{"compound": "MoTe₂Se₂Br", "space_group": "No. 2", "method": "r2SCAN+rVV10", "mean Mo Bader volume [Å3]": 13.9, "mean Te Bader volume [Å3]": 31.6, "mean Se Bader volume [Å3]": 28.0, "mean Br Bader volume [Å3]": 34.0}
{"compound": "Hf₆C₂N₃", "space_group": "No. 162", "method": "r2SCAN", "mean Hf Bader volume [Å3]": 13.6, "mean C Bader volume [Å3]": 12.5, "mean N Bader volume [Å3]": 12.2}
{"compound": "cubic perovskite RbPbCl3", "space_group": "Pm-3m", "method": "r2SCAN+rVV10", "mean Rb Bader volume [Å3]": 35.2, "mean Pb Bader volume [Å3]": 22.6, "mean Cl Bader volume [Å3]": 38.3}
{"compound": "SrIn5Ga2", "space_group": "Immm", "method": "r2SCAN", "mean Sr Bader volume [Å3]": 22.1, "mean In Bader volume [Å3]": 27.7, "mean Ga Bader volume [Å3]": 24.3}
{"compound": "GaTh5Se4", "space_group": "I4/m", "method": "r2SCAN+rVV10", "mean Ga Bader volume [Å3]": 29.4, "mean Th Bader volume [Å3]": 24.6, "mean Se Bader volume [Å3]": 28.3}
{"compound": "Ti₃S₄", "space_group": "No. 176", "method": "r2SCAN", "mean Ti Bader volume [Å3]": 9.4, "mean S Bader volume [Å3]": 24.0}
{"compound": "C₅H₄O₄N₂", "space_group": "No. 4", "method": "r2SCAN+rVV10", "mean C Bader volume [Å3]": 9.3, "mean H Bader volume [Å3]": 4.8, "mean O Bader volume [Å3]": 15.3, "mean N Bader volume [Å3]": 10.0}
{"compound": "C8H12N2O5", "space_group": "P-1", "method": "r2SCAN+rVV10", "mean C Bader volume [Å3]": 6.8, "mean H Bader volume [Å3]": 5.5, "mean O Bader volume [Å3]": 16.2, "mean N Bader volume [Å3]": 13.2}
{"compound": "Pt4SnGe", "space_group": "C2/c", "method": "r2SCAN", "mean Pt Bader volume [Å3]": 19.7, "mean Sn Bader volume [Å3]": 15.9, "mean Ge Bader volume [Å3]": 10.5}
{"compound": "Rh3As2", "space_group": "P-4m2", "method": "r2SCAN", "mean Rh Bader volume [Å3]": 15.9, "mean As Bader volume [Å3]": 14.8}
{"compound": "RbMgCl₃", "space_group": "No. 194", "method": "r2SCAN+rVV10", "mean Rb Bader volume [Å3]": 27.7, "mean Mg Bader volume [Å3]": 5.3, "mean Cl Bader volume [Å3]": 31.1}
{"compound": "YMnAu₄", "space_group": "No. 123", "method": "r2SCAN", "mean Y Bader volume [Å3]": 13.9, "mean Mn Bader volume [Å3]": 11.8, "mean Au Bader volume [Å3]": 22.0}
{"compound": "Hf₅Sb", "space_group": "No. 12", "method": "r2SCAN", "mean Hf Bader volume [Å3]": 20.5, "mean Sb Bader volume [Å3]": 29.3}
{"compound": "RbCoRhSe₃", "space_group": "No. 11", "method": "r2SCAN", "mean Rb Bader volume [Å3]": 28.3, "mean Co Bader volume [Å3]": 12.6, "mean Rh Bader volume [Å3]": 15.6, "mean Se Bader volume [Å3]": 29.3}
{"compound": "Cs₃Rb(TeO₃)₂", "space_group": "No. 164", "method": "r2SCAN+rVV10", "mean Cs Bader volume [Å3]": 36.3, "mean Rb Bader volume [Å3]": 23.8, "mean Te Bader volume [Å3]": 26.7, "mean O Bader volume [Å3]": 18.6}
{"compound": "ScZr₃Rh₄", "space_group": "No. 47", "method": "r2SCAN", "mean Sc Bader volume [Å3]": 10.3, "mean Zr Bader volume [Å3]": 13.5, "mean Rh Bader volume [Å3]": 22.2}
{"compound": "Cs₄GeTe₆", "space_group": "No. 14", "method": "r2SCAN+rVV10", "mean Cs Bader volume [Å3]": 40.6, "mean Ge Bader volume [Å3]": 19.8, "mean Te Bader volume [Å3]": 49.1}
{"compound": "TiWMnFe", "space_group": "No. 216", "method": "r2SCAN", "mean Ti Bader volume [Å3]": 9.1, "mean W Bader volume [Å3]": 17.2, "mean Mn Bader volume [Å3]": 13.2, "mean Fe Bader volume [Å3]": 13.1}
{"compound": "K₃CdBr₅", "space_group": "No. 140", "method": "r2SCAN+rVV10", "mean K Bader volume [Å3]": 22.1, "mean Cd Bader volume [Å3]": 20.1, "mean Br Bader volume [Å3]": 40.9}
{"compound": "BaSrCa₂Te₄", "space_group": "No. 10", "method": "r2SCAN+rVV10", "mean Ba Bader volume [Å3]": 28.1, "mean Sr Bader volume [Å3]": 21.0, "mean Ca Bader volume [Å3]": 15.2, "mean Te Bader volume [Å3]": 51.9}
{"compound": "Ti4Ru3Al", "space_group": "Pmmm", "method": "r2SCAN", "mean Ti Bader volume [Å3]": 9.8, "mean Ru Bader volume [Å3]": 21.0, "mean Al Bader volume [Å3]": 15.7}
{"compound": "TaWSi", "space_group": "No. 62", "method": "r2SCAN", "mean Ta Bader volume [Å3]": 14.5, "mean W Bader volume [Å3]": 16.6, "mean Si Bader volume [Å3]": 15.0}
{"compound": "Ni3RuIr3", "space_group": "P63/m", "method": "r2SCAN", "mean Ni Bader volume [Å3]": 10.2, "mean Ru Bader volume [Å3]": 12.5, "mean Ir Bader volume [Å3]": 15.2}
{"compound": "Pd₁₄AgGe", "space_group": "No. 38", "method": "r2SCAN", "mean Pd Bader volume [Å3]": 15.2, "mean Ag Bader volume [Å3]": 14.5, "mean Ge Bader volume [Å3]": 13.7}
{"compound": "RuRhAl₂", "space_group": "No. 225", "method": "r2SCAN", "mean Ru Bader volume [Å3]": 21.7, "mean Rh Bader volume [Å3]": 21.1, "mean Al Bader volume [Å3]": 4.9}
{"compound": "LaAu₆Al", "space_group": "No. 123", "method": "r2SCAN", "mean La Bader volume [Å3]": 22.0, "mean Au Bader volume [Å3]": 23.0, "mean Al Bader volume [Å3]": 5.5}
{"compound": "K₂Cu₂USe₄", "space_group": "No. 12", "method": "r2SCAN+rVV10", "mean K Bader volume [Å3]": 21.0, "mean Cu Bader volume [Å3]": 14.2, "mean U Bader volume [Å3]": 20.3, "mean Se Bader volume [Å3]": 32.5}
{"compound": "RbAg₃Br₆", "space_group": "No. 1", "method": "r2SCAN+rVV10", "mean Rb Bader volume [Å3]": 28.3, "mean Ag Bader volume [Å3]": 19.8, "mean Br Bader volume [Å3]": 34.2}
{"compound": "NaTlUS3", "space_group": "P21/m", "method": "r2SCAN+rVV10", "mean Na Bader volume [Å3]": 9.8, "mean Tl Bader volume [Å3]": 29.0, "mean U Bader volume [Å3]": 19.9, "mean S Bader volume [Å3]": 30.6}
{"compound": "Cu₂HgSnTeS₃", "space_group": "No. 8", "method": "r2SCAN", "mean Cu Bader volume [Å3]": 14.9, "mean Hg Bader volume [Å3]": 25.5, "mean Sn Bader volume [Å3]": 21.0, "mean Te Bader volume [Å3]": 34.6, "mean S Bader volume [Å3]": 25.4}
{"compound": "Y₃Cu₂Ag₄", "space_group": "No. 12", "method": "r2SCAN", "mean Y Bader volume [Å3]": 16.4, "mean Cu Bader volume [Å3]": 19.7, "mean Ag Bader volume [Å3]": 24.3}
{"compound": "Tl4TeBr2", "space_group": "I-42d", "method": "r2SCAN+rVV10", "mean Tl Bader volume [Å3]": 31.2, "mean Te Bader volume [Å3]": 42.2, "mean Br Bader volume [Å3]": 34.7}